Computed values

crystal; symmetry; system; functional; result
BaLaAl2Si2; P6mm; SL with (m, n) = (1, 1); PET-OMAD-S (machine-learned potential); formation energy from the elements -0.38 eV/atom
SrZnNF; P4/nmm; -; PET-MAD-S 1.6 (machine-learned potential); incompressibility 85 GPa